## La2Pt3InSi4 in No. 21, Ge on the Si site (Ge_Si) (site 3 of 3), sublattice concentration 1/12
rev-vdW-DF2 results
density of states within about 0.4 eV of the Fermi level: 0.304 states/eV per atom

## HfTiMnRh in No. 99, neutral vacant Hf site (Va_Hf), 32-atom simulation cell
DFT-PBEsol results
density of states within about 0.4 eV of the Fermi level: 0.712 states/eV per atom
spin polarisation near the Fermi level: -13.11 %
net spin moment of the cell: 1.223 μB
largest spin moment on one atom: 0.235 μB

## Hf6TiN7 in R-3m, Se substituting for N (site 1 of 4), 14.3% Se
SOGGA11 results
density of states within about 0.4 eV of the Fermi level: 0.389 states/eV per atom

## Zr5Pb3As in No. 193
DFT (LDA) results
density of states within about 0.4 eV of the Fermi level: 0.528 states/eV per atom

## VRh3 in Pm-3m
AM05 results
density of states within about 0.4 eV of the Fermi level: 0.760 states/eV per atom

## La2Ni2Ga in No. 15
DFT (LDA) results
density of states within about 0.4 eV of the Fermi level: 0.766 states/eV per atom

## ordered InP0.8As0.2 in No. 12
DFT (LDA) results
density of states within about 0.4 eV of the Fermi level: 0.494 states/eV per atom

## Ca2Pt3InAl4 in P-4m2, neutral In interstitial, 30-atom cell
hybrid DFT (HSE06) results
density of states within about 0.4 eV of the Fermi level: 0.354 states/eV per atom

## Mg2AuAg in Fm-3m, Ca substituting for Mg, 1 in 16
DFT-PBEsol results
density of states within about 0.4 eV of the Fermi level: 0.291 states/eV per atom

## LaTa6Sn6 in No. 191, neutral vacant Sn site (Va_Sn) (site 3 of 3), 26-atom simulation cell
DFT (r2SCAN) results
density of states within about 0.4 eV of the Fermi level: 0.424 states/eV per atom

## La2Cu4AlSn3 in No. 21, Zn on the Sn site (Zn_Sn) (4-fold site), sublattice concentration 1/9
DFT (r2SCAN) results
density of states within about 0.4 eV of the Fermi level: 0.393 states/eV per atom

## CsCl-type PdIn
HSEsol results
density of states within about 0.4 eV of the Fermi level: 0.267 states/eV per atom